Simulation summary

When the (010) CN$_2$Nb$_2$W surface (Amm2) (5.9 Å slab) is calculated with GGA-PBE, the density of states within about 0.2 eV of the Fermi energy is 0.519 states/eV per atom.